{"formula": "magnesium titanium trioxide", "sg": "P-1", "xc": "PBEsol+U", "theoretical band gap [eV]": 3.84, "experimental value": "MgTiO3 (R-3): band gap = 3.7 eV (298 K)"}
{"formula": "CdHg2S2Se", "sg": "C2", "xc": "HSE06+D3(BJ)", "theoretical widest gap in the density of states around EF [eV]": 1.736, "theoretical gap between the highest occupied and lowest unoccupied levels [eV]": 1.736}
{"formula": "Ta2VFe3", "sg": "R-3m", "case": "neutral Ta-on-V antisite, 24-atom cell, from the pure elements", "xc": "r²SCAN+rVV10", "remark": "doubtful", "E_form [eV]": 0.75}
{"formula": "Zr2Sn2SSe7", "sg": "P3m1", "xc": "PET-OMAD-S+D3(BJ) (machine-learned potential)", "G_Hill [GPa]": 26.58, "Young's modulus (Voigt–Reuss–Hill average) [GPa]": 66.19, "C11 [GPa]": 111.2, "C12 [GPa]": 31.31, "C13 [GPa]": 19.91, "C33 [GPa]": 53.08}
{"formula": "Al2Ge2O7", "sg": "C2/c", "xc": "r2SCAN meta-GGA", "theoretical direct band gap [eV]": 4.357}
{"formula": "(100)-oriented Pd7GaAs2 surface", "sg": "I4/mmm", "case": "3.9 Å film", "xc": "r2SCAN meta-GGA", "surface energy per unit area [J m-2]": 1.16}
{"formula": "Sc3PdCu8", "sg": "P3m1", "case": "neutral Pd_Cu center (site 1 of 4), 36-atom cell, from the pure elements", "xc": "HSE06 hybrid DFT", "remark": "doubtful: it includes the strain energy of another functional's geometry", "E_form [eV]": -1.10}
{"formula": "MgZr2N", "sg": "R3m", "case": "(11-20) surface, 8.2 Å film", "xc": "HSE06 hybrid DFT", "E_vac − EF [eV]": 3.12}
{"formula": "ZrMoS2Te2", "sg": "Cm", "case": "sheet, 1 layer", "xc": "r²SCAN+D3(BJ)", "remark": "doubtful", "E_vac − EF [eV]": 5.82}
{"formula": "(110)-oriented Cs3BAs2 surface", "sg": "C2/c", "case": "6.7 Å film", "xc": "r2SCAN meta-GGA", "electron affinity χ [eV]": 0.97}
{"formula": "Pb2CdSn3S6", "sg": "P-1", "case": "In_Cd center, 1 in 4", "xc": "DFT (PBEsol)", "remark": "doubtful", "substitutional energy [eV]": 0.17}
{"formula": "Zn4SSe3", "sg": "Cm", "xc": "DFT (PBEsol)", "theoretical direct band gap [eV]": 1.354}